| formula | system | functional | Hirshfeld fragment charge (first reactant) [e] | net unpaired spin population on the atoms from the first reactant |
|---|---|---|---|---|
| the reactant complex of the gas-phase protolysis Ni(tmeda)Cl2 + HN(CH3)2 → Ni(N(CH3)2)(tmeda)Cl + HCl | triplet; tmeda: tetramethylethylenediamine | ωB97X-V | -0.16 | 1.93 |